At the PBEsol level, Wadsley–Roth Nb$_{12}$WO$_{33}$ shows a calculated minimum vertical band gap of 2.168 eV. At the MEAM (force field) level, Ti$_{2}$Pt$_{3}$ in Cmcm (remark: without LO-TO splitting) shows an ω$_{max}$(Γ) of 303 cm-1. At the DD-RSH-CAM level, Ba$_{2}$GaNbO$_{6}$ in P4/mmm shows a calculated minimum vertical band gap of 3.478 eV. At the r2SCAN+D3(BJ) level, CuScTe$_{2}$ in Pm (cell parameters taken from CuAlTe$_{2}$) shows a calculated minimum vertical band gap of 1.644 eV. At the HSE06 level, Sr3Mg2Cu2As4 in P-3m1 shows a formation enthalpy of -1.02 eV/atom. According to HSE06, hexagonal MnNiSi (at a pressure of 3 GPa) has a DOS within ~0.2 eV of E$_{F}$ of 0.251 states/eV per atom, a spin polarization near E$_{F}$ of -21.92 % and a highest spin magnetic moment among all atomic sites of 4.006 Bohr magnetons. According to rVV10, HfVPt$_{2}$Se$_{8}$ in P2/m (ferromagnetic) has a net magnetization of 0.10 μB per atom. At the BLYP level, Sc$_{2}$NiC$_{4}$ in Ibam (remark: doubtful: it includes the strain energy of another functional's geometry) shows a formation enthalpy of -0.44 eV/atom.